Simulation summary

Formula & Case & Functional & Remark & Result \\
\hline
layered hexagonal (held flat) ZnO with Mg on 16.7% of the cation sites & clamped to the wurtzite phase's (0001) plane at -3% biaxial strain, one quasi-random Zn40Mg8O48 cell & HSE06 on r2SCAN+rVV10 geometries & not checked against measurements & ΔE relative to the wurtzite film 385.4 meV per formula unit \\
La-doped polar orthorhombic HfO$_{2}$ (Pca2₁) with La on 6.25% of cation sites and charge-compensating vacancies on 1.56% of O sites & (111) thin film under 0% epitaxial strain, equal biaxial, one Hf$_{30}$La$_{2}$O$_{63}$ SQS supercell, single-domain, Cartesian 1 along the longest lattice vector of the polar cell, 3 along +P with fluorite as the zero of polarization & r²SCAN & not checked against measurements & e33 piezoelectric coefficient -1.30 C/m²; e31 piezoelectric coefficient -1.91 C/m²; e32 piezoelectric coefficient -1.53 C/m²; e15 piezoelectric coefficient -0.39 C/m²; e24 piezoelectric coefficient 0.56 C/m² \\